DFT results

| compound | symmetry | system | method | remark | theoretical ε(lowest unoccupied) − ε(highest occupied) [eV] |
|---|---|---|---|---|---|
| Cd2HgSe3 | Cm, #8 | neutral copper interstitial defect (Cu_i), 30-atom supercell | PBEsol | doubtful: it relaxed to a cell whose proportions differ from the given one's by over 8% | 0.000 |